Computed values

Q: What does HSE06 give for the B_C–P_Si complex in β-SiC (3C polytype, charge +1, spin 1/2, about Cs symmetry, nucleus: C with 4 Si at 1.87 to 1.89 Å, 3.15 Å from the atom with the most spin, mean of 2 alike) (remark: probably depends on the cell's size)?
A: The principal ¹³C hyperfine coupling constant of smallest magnitude is -0.50 MHz, the ¹³C hyperfine tensor eigenvalue with the second-largest absolute value is -0.87 MHz, the principal ¹³C hyperfine coupling constant of largest magnitude is 7.26 MHz and the core-polarization contribution to the ¹³C isotropic hyperfine coupling constant is -2.76 MHz.